Q: What does r2SCAN meta-GGA give for YScPt2 (P4/mmm)?
A: The CIELAB lightness is 76, the a* value is -1, the color parameter b* is 22 and the metric chroma C*ab is 22.

Q: What does r2SCAN meta-GGA give for Ca6CuGa5 (Cmmm)?
A: The CIELAB lightness is 82, the a* value is 3, the color parameter b* is 6 and the metric chroma C*ab is 6.

Q: What does r2SCAN+rVV10 give for InSnSb (P3m1)?
A: The CIELAB lightness is 91, the a* value is 0.00, the color parameter b* is -2 and the metric chroma C*ab is 2.

Q: What does r2SCAN+rVV10 give for In2SnSe (I-42d)?
A: The CIELAB lightness is 69, the a* value is 3, the color parameter b* is 2 and the metric chroma C*ab is 4.

Q: What does r2SCAN meta-GGA give for Ba2Au6SiBi (R-3m)?
A: The CIELAB lightness is 80, the a* value is 0.00, the color parameter b* is 2 and the metric chroma C*ab is 2.

Q: What does r2SCAN meta-GGA give for Pt5Ga3 (Cmmm)?
A: The CIELAB lightness is 77, the a* value is 0.00, the color parameter b* is -5 and the metric chroma C*ab is 5.

Task: estimate the r2SCAN meta-GGA result for SrLaB12 (Fm-3m).
Answer: CIELAB lightness 58, a* value -8, color parameter b* -6 and metric chroma C*ab 10

Task: estimate the r2SCAN meta-GGA result for Co2IrSb6 (P-31m).
Answer: CIELAB lightness 78, a* value -2, color parameter b* -5 and metric chroma C*ab 6

Q: What does r2SCAN meta-GGA give for CoRh4Pt (P4/mmm)?
A: The CIELAB lightness is 91, the a* value is -1, the color parameter b* is 4 and the metric chroma C*ab is 4.

Task: estimate the r2SCAN meta-GGA result for ordered YNi2As1.5P0.5 (P-4m2).
Answer: CIELAB lightness 76, a* value -2, color parameter b* 1 and metric chroma C*ab 2

Q: What does r2SCAN meta-GGA give for Zr4Ge3Si (Pm)?
A: The CIELAB lightness is 74, the a* value is 2, the color parameter b* is 3 and the metric chroma C*ab is 4.

Q: What does r2SCAN meta-GGA give for BaRuIrSi2 (I-4m2)?
A: The CIELAB lightness is 69, the a* value is 1, the color parameter b* is 3 and the metric chroma C*ab is 3.